Calculated properties

HSE06 on r²SCAN geometries predicts that a Zn atom (bonded to 4 O; 3.98 Å from the defect) at an O vacancy (charge 0; the missing O was bonded to 4 Zn; nearest metals Zn at 1.6 Å, Zn at 1.9 Å, Zn at 1.9 Å, Zn at 3.0 Å and In at 3.6 Å) in amorphous In-Ga-Zn oxide (In:Ga:Zn = 1:1:4) (remark: such values missed their lab check; a learned potential made the glass) has a ⁶⁷Zn NMR quadrupolar coupling parameter C_Q of 22.4 MHz.
ωB97M-V/SMD//B3LYP-D4 gives the breaking of the Si-O bond in a cluster model of SiGe, SiH2(GeH3)-OH, on reaction with F⁻ in the aqueous phase (3 added explicit waters, c(etchant) = 1 mol/L, along the associative path) (remark: this method missed its lab check; no saddle was found, so a constrained structure stands in for it) a Gibbs free energy of the first transition state (Si-F bond formation) relative to the separated reactants at 25 °C of 48.4 kJ/mol and a ΔG(separated reactants → TS2) for Si–O bond cleavage with transfer of hydrogen at 25 °C of 82.8 kJ/mol.
HSE06 on r²SCAN geometries predicts that an O atom (bonded to 1 In and 3 Zn at 1.94 to 2.07 Å) in amorphous In-Zn mixed oxide with a molar In-to-Zn ratio of 1:2 (quenched sample no. 6, free of defects) (remark: such values missed their lab check; a learned potential made the glass) has a nuclear quadrupole coupling constant C_Q of ¹⁷O of -2.81 MHz.
PBEsol + SOC + Landauer transport gives Cl at the Σ3 (111)[1-10] symmetric tilt grain boundary in bcc W (interstitial impurity, 2.87 impurity atoms per nm²) (remark: the same calculation in r2SCAN missed its lab check on pure metals' clean boundaries; the solute changed the boundary's structure; the functionals differ widely on the added resistance; may not be converged; the boundary changed form in its last relaxation) an excess specific resistance relative to the clean boundary of -0.060 fΩ m², a resistance-area product of 1.38 fΩ m², a ⟨R⟩, average electron reflection probability of 52.3 % and a Landauer G/A of 0.3776 ×10¹⁵ S/m².
r²SCAN+rVV10 with HSE06 band edges gives a C(Pb) center in rock-salt PbSe (Δμ_i = 0 for all elements, relative to the elemental phases) (remark: not checked against measurements) an energy of defect formation with the Fermi level at the gap centre of 5.49 eV and a most stable charge state with the Fermi level at midgap of 2 e.
rev-vdW-DF2 gives the dissociation step *(CH3)2NNH2 → *N(CH3)2 + *NH2 on Cl/Rh(111) with 6.0 Cl atoms per nm² already on the surface (supercell area of 1.01 nm²) (remark: this method missed its lab check on clean surfaces' barriers; the layer rearranges into a higher form than its reference, and a lower one may exist; any barrier to entering the layer is left out) a transition-state energy referenced to the vapor-phase reactant of -0.75 eV.
rev-vdW-DF2 gives the reaction Si2H6* → SiH3SiH2* + H* on Co/Si-terminated CoSi(100) precovered with 3.2 Me-amd per nm² (1.56 nm² cell, Me-amd: N,N'-dimethylacetamidinate) (remark: this method missed its lab check on clean surfaces' barriers; the layer rearranges into a lower form than its reference; the layer has a lower arrangement that the search missed) a reverse activation barrier from the separately adsorbed products of 0.14 eV.
RPBE on rescaled r²SCAN geometries predicts that Br trapped at a vacancy of Ru in RuSi in Pm-3m (Br next to 8 Si and 4 Ru, including the vacancy's formation, Br taken from Br2 gas, removed Ru referred to the pure element) (remark: not checked against measurements) has a heat of solution without zero-point correction of 7.37 eV and an energy of dissolution (r2SCAN ZPVE included) of 7.38 eV.
HISS predicts that a Ni(Ti) center in anatase TiO2 (net magnetization 1 μB (q = +1), 0 μB (q = 0)) (remark: the same atoms are lower as another defect; a lower electronic state was found; the host also self-traps holes; such barriers missed their lab check, and real ones can be far lower) has a classical hole-capture energy barrier from the crossing of the configuration-coordinate curves, initial charge 0 of 0.00 eV and a Marcus barrier for hole capture in charge state 0 of 0.00 eV.
one-shot HSE06 on r²SCAN+rVV10 orbitals and geometries gives a Pca2_1 Hf0.5Zr0.5O2 (011) slab in vacuum (8 cation layers) (polar c axis, layer-by-layer Hf/Zr ordering, 1 adsorbed HCl per face per 37 Å² surface unit cell) (remark: not checked against measurements; it may have no barrier to the lower form; sensitive to the arrangement of H; only metastable; the k-mesh can miss a band edge) a bulk-based EA of the positively polarized surface of 2.26 eV.
PBEsol ΔSCF on r²SCAN+rVV10 geometries predicts that a C atom (in a molecule with no bond to the surface; bonded to 3 H and C; one of 2 alike) of intact adsorbed iPrOH on silylated SiO2 (α-cristobalite, (101) face) with 2.4 –OSi(CH₃)₃ and 2.4 residual OH per nm² (coverage = 0.61/nm2) (remark: not checked against measurements; one of several forms of this termination) has a C 1s XPS binding-energy shift relative to C bonded to 3 H and C in gaseous propan-2-ol, mean over 2 such atoms of -1.00 eV.
PBE0-D3(BJ)/SMD//B3LYP-D4 gives Si-H bond oxidation by CH3CO3H with HF in aqueous solution, SiH2(GeH3)-H cluster model of SiGe (stepwise oxidation by 1 molar preassociated etchant with 3 added explicit waters) (remark: this method missed its lab check) a ΔG of the reactant complex vs. separated reactants (25 °C) of 23.8 kJ/mol, a Gibbs energy of the addition intermediate at 25 °C measured from the isolated reactants of 94.9 kJ/mol, a ΔG(TS2) vs. separated reactants (H–O forming, Si–H and O–O breaking, 25 °C) of 121.3 kJ/mol and a free energy of the product complex with respect to the isolated reactants at 25 °C of -393.4 kJ/mol.
r²SCAN-D4//ωB97X-D3(BJ) gives the gas-phase ligand exchange InF3 + Al(N(CH3)2)3 → In(N(CH3)2)F2 + Al(N(CH3)2)2F (remark: not checked against measurements) a heat of reaction ΔH at 298 K of -73.6 kJ/mol.
RPBE//rev-vdW-DF2 gives WO2Cl2 on Si-terminated tetragonal WSi2(112) with 4.8 CH3 nm⁻² preadsorbed (supercell area of 1.24 nm²) (remark: the same calculation in rev-vdW-DF2 missed its lab check on clean surfaces; the surface itself rearranges; the layer rearranges into a higher form than its reference, and a lower one may exist) an E_ad (negative = bound) of 1.35 eV.
r2SCAN gives an In atom (bonded to 5 O; 3.42 Å from the defect) at an O vacancy holding two H (charge +2; as one H on metal and a hydroxyl; the missing O was bonded to 1 In and 2 Ga; nearest metals Ga at 1.9 Å, Ga at 2.2 Å, In at 2.8 Å, In at 3.4 Å and In at 3.5 Å) in amorphous multicomponent oxide with In, Ga and Zn cations in a mole ratio of 3:1:1 (remark: such values missed their lab check, which had only other elements; a learned potential made the glass) a C_Q (e²qQ/h) of ¹¹⁵In of 176 MHz and a η (EFG) of 0.63.
rev-vdW-DF2 gives Si3H8 on the Si-terminated IrSi(011) surface (axes b < a < c) with a precoverage of 5.1 F per nm² (supercell area of 1.57 nm²) (remark: this method missed its lab check on clean surfaces; an adsorbed state may be short-lived; it may split as it lands) an E_ad (negative = bound) of -0.93 eV.
PBEsol on HSE06 geometries gives a Pt(Ga) center in GaN (charge +1, spin 1, about Cs symmetry, nucleus: Ga with 4 N at 1.94 to 1.95 Å, 3.28 Å from the atom with the most spin, mean of 2 alike) (remark: the ground state is unsure; rough, as it's sensitive to the k-mesh; the isotropic part lacks core polarization) a Fermi contact term for ⁶⁹Ga of -2.05 MHz and a ⁶⁹Ga anisotropic hyperfine parameter b (A∥ = a + 2b) of 1.40 MHz.
DD-PBE0 on HSE06 geometries gives the Ge(Al)–H(i) center in AlN (charge -1, spin 1/2, about Cs symmetry, nucleus: Al with 4 N at 1.85 to 1.90 Å, 3.18 Å from the atom with the most spin) (remark: this charge is never the stable one) a ²⁷Al quadrupolar coupling constant of -3.93 MHz and a spin-up minus spin-down electron count in the atom's Voronoi cell of 0.000 electrons.
r2SCAN gives B on Mg's site next to B on Mg's site in MgO in Fm-3m (charge 0) (remark: such values missed their lab check) an initial-state O 1s BE shift vs. the perfect crystal (avg. of 2 atoms, 1.6 Å from defect center) of 0.52 eV, an initial-state O 1s BE shift vs. the perfect crystal (avg. of 2 atoms, 2.2 Å from defect center) of 1.04 eV, an initial-state O 1s BE shift vs. the perfect crystal (avg. of 2 atoms, 2.8 Å from defect center) of 1.01 eV, an initial-state O 1s BE shift vs. the perfect crystal (avg. of 2 atoms, 3.0 Å from defect center) of -0.80 eV and an initial-state O 1s BE shift vs. the perfect crystal (avg. of 2 atoms, 3.9 Å from defect center) of -0.86 eV.
a mean-field microkinetic model on rev-vdW-DF2 (worse than guessing on published processes) gives thermal ALD of Pt on Pt(111) from Pt(MeCp)(CH3)3, then O2, then NH3 (doses: 10 Pa for 2 s then 100 Pa for 10 s then 100 Pa for 10 s, with 5 s purges) (remark: this model missed its lab check; the model has no sink for the precursor's carbon, so any that stays limits growth; the precursor may go on decomposing, so the real window may end far lower; the film may be impure) an ALD window lower temperature limit, 50–400 °C scan of 275 °C.
HSE06-D3(BJ)//r²SCAN+rVV10 predicts that the ligand transfer F* + AlCl(CH3)2 → Cl* + AlF(CH3)2, which hands Cl to a top Pb atom (originally bonded to 7 F) on β-phase PbF2(111) (1.35 nm² supercell) (remark: not checked against measurements) has an energy of the most strongly bound state found relative to the separated reactants of -2.65 eV.
harmonic transition-state theory on rev-vdW-DF2 predicts that the surface reaction CH3CH2OH_ads → CH3CH2O_ads + H_ads on Ru(0001) with 5.9 × 10¹⁴ cm⁻² of preadsorbed CH3 (supercell area of 1.02 nm²) (remark: this method missed its lab check on clean surfaces' barriers; any barrier to entering the layer is left out) has a log10 of the probability of reaction per impinging gas molecule at 300 °C, provided the layer does not block it of -4.4.
optB88-vdW//rev-vdW-DF2 predicts that SiHCl2* on Si-precovered Ni-terminated δ-Ni2Si(100) (cell axes ordered b < a < c, 13.4 Si per nm²) (supercell area of 1.05 nm²) (remark: the same calculation in rev-vdW-DF2 missed its lab check on clean surfaces; the surface itself rearranges) has a formation energy relative to HCl(g), SiH4(g) and H2(g) of -2.75 eV and a change in adsorbate binding energy from the clean surface (positive = weakened, negative = strengthened) of 0.48 eV.
ωB97X-D3(BJ) predicts that the product complex of the gas-phase ligand exchange V(N(CH3)2)4 + AlH3 → VH(N(CH3)2)3 + AlH2(N(CH3)2) (doublet) has an Al–N separation for the bond created by the reaction of 1.91 Å and an Al-N MBO (bond formed on reaction) of 0.66.
rev-vdW-DF2 predicts that adsorbed SiH3 on the Si-terminated (111) surface of C54-phase TiSi2 at a C6H6 precoverage of 1.7 nm⁻² (supercell area of 1.82 nm²) (remark: this method missed its lab check on clean surfaces; the clean surface's cell may differ in width) has a change in adsorbate binding energy from the clean surface (positive = weakened, negative = strengthened) of -0.06 eV.
r2SCAN predicts that a Mg(i) center in Zn4SeS3 in P-43m, cubic (chemically ordered alloy) has a magnesium Bader net charge at a total defect charge of +2 of 1.69 e.
ωB97X-D3(BJ) gives gaseous CrCp(OH)⁻ (sextet, anion of: (cyclopentadienyl)(hydroxo)chromium) a zero-point energy E_ZP of 2.553 eV.
RPBE//rev-vdW-DF2 gives Zr(CH3NCH2) adsorbed on Al-terminated D023-ZrAl3(110) (remark: the same calculation in rev-vdW-DF2 missed its lab check) a formation energy referenced to solid Zr and gas-phase CH4, NH3 and H2 of 2.19 eV.
optB88-vdW//rev-vdW-DF2 gives HI adsorbed on Mo(110) precovered with 1.1 PhMe per nm² (1.75 nm² cell) (remark: the same calculation in rev-vdW-DF2 missed its lab check on clean surfaces; an adsorbed state may be short-lived; the clean surface's cell may differ in width) a change in adsorbate binding energy from the clean surface (positive = weakened, negative = strengthened) of 0.05 eV.
LDA predicts that polar orthorhombic (Pca21) HfO2 with Na on 6.25% of the cation sites and compensating vacancies on 4.69% of the O sites (stress-free, one quasi-random Hf30Na2O61 cell) (remark: the polar phase is strongly distorted) has a tr(ε^S)/3 (static, relative) of 27.5, an ε_11^S (static, a = long axis) of 19.7, a static dielectric tensor component ε_22 at constant strain of 23.9 and a static dielectric constant along the polar c axis at fixed strain of 38.9.
HISS gives the oxygen vacancy near the interface between amorphous Al2O3 and ZnO(11-20) (2.3 Å into the ZnO from interface 1, total charge +2, reaction: H in the O vacancy + H on a nearby anion → the vacancy + H2) (remark: one path at one site in one model; the end was held apart, and is no minimum; the H2 is bound to the site; a doubtful saddle; no saddle lies above both ends; not checked against measurements) a reverse barrier of 0.00 eV.
DD-r²SCAN predicts that the O(As)–V(As) center in GaAs (spin state with total moment 0 μB for defect charge +2 and 1 μB for defect charge +1, metastable form of the defect at charge +2) (remark: one charge is never the lowest (negative U)) has a mass-weighted displacement ΔQ between charge states +2 and +1 of 7.53 amu^½ Å and a largest shift in atomic position between the relaxed +2 and +1 charge states of 0.62 Å.